Calculated properties

We ran r²SCAN+rVV10 on Y3HgInBr12 (space group C2) and found that its calculated Kane energy at the minimum direct band gap is 0.00 eV.